First-principles data

Formula & Case & Functional & Electronic density of states near the Fermi level (within about 0.2 eV) [states/eV per atom] \\
\hline
Cu3Au-type Pt$_{3}$Cd & (111) surface, 11.5-Å-thick slab & r2SCAN meta-GGA & 0.945 \\